At the r2SCAN level, hexagonal GePd2 shows a calculated band gap of 0.00 eV.
According to PBEsol, the Al4Mg (010) surface (P-1) (d_slab = 4.7 Å) has a surface energy of 1.05 J/m2.
According to PBEsol, Pt incorporated on the Cu sublattice (Pt_Cu) in Bi2Cu (I4/mcm) (sublattice concentration 1/8) has a density of states within about 0.4 eV of the Fermi level of 0.470 states/eV per atom.
At the PBE level, ordered ScAl0.5Ga0.5O3 (R3) (remark: doubtful) shows a hole mass (harmonic mean over directions) of 1.313 m_e.
At the PBEsol level, a neutral Y-on-I antisite defect (Y_I) in a sheet of CIY (vs. pure elements, 24 atoms/cell) shows a formation energy of 4.61 eV.
At the PBEsol level, the (110) surface of half-Heusler TiNiSn (F-43m) (6.2 Å film) shows a calculated band gap of 0.00 eV.
According to PBEsol, N substituting for O (site 3 of 3) in Sn3GeO8 (Immm) (1 in 16) (remark: doubtful) has a net spin moment of the cell of 1 μB and a largest spin moment on one atom of 0.296 μB.
At the r2SCAN level, C6N2Nb4Ta3V (Cm) shows a density of states within about 0.4 eV of the Fermi level of 0.617 states/eV per atom and an energy of mixing from Ta3Nb4VN8 and Ta3Nb4VC8 in the Cm structure of -4.471 meV/atom.
According to PBE+D3(BJ), a sheet of PS3Zn (C2/m) (layer number N = 1) has a mean distance to the nearest neighbour of 2.139 Å, a height between the outermost atoms of 3.226 Å and a lattice constant a of 5.933 Å.
At the PBE level, the ordered Hf0.5Zr0.5O2 (110) surface (I4_1/a) (d_slab = 7.2 Å) shows an electron affinity of 2.34 eV.
According to rSCAN, HfVSe4 (C2/m) has a density of states within about 0.2 eV of the Fermi level of 0.335 states/eV per atom, a spin polarisation near the Fermi level of 62.77 % and a largest spin moment on one atom of 1.401 μB.
According to PBE+U, F substituting for O in NaCuO2 (C2/m) (16.7% F) has a calculated widest gap near the Fermi level of 0.895 eV and a calculated gap between filled and empty levels of 0.000 eV.
According to PBE, GeSi5W3 (Fmm2) has a density of states within about 0.4 eV of the Fermi level of 0.145 states/eV per atom.
According to PBEsol, Li2Co3NbO8 (R-3m) (remark: doubtful) has a calculated widest gap near the Fermi level of 0.765 eV and a calculated gap between filled and empty levels of 0.765 eV.
According to PBE, the (11-20) surface of Ni2H (R-3m) (6.4 Å film) has a surface energy of 1.92 J/m2.
At the LDA level, Sn substituting for Al in GaAlO3 (R-3) (1 in 8) (remark: doubtful: it includes the strain energy of another functional's geometry) shows a substitution energy of 6.77 eV.